O_i at the bcc Mo Σ33 (-2 -13 5)/(-3 -3 2) asymmetric boundary (33.6°), site ranked 28 of 90 from the most stable by a learned potential, 0.72 solute atoms per nm²
functional: PBEsol
remark: not checked against measurements
segregation energy, E_seg = E(segregated) − E(most stable site in bulk Mo): -2.08 eV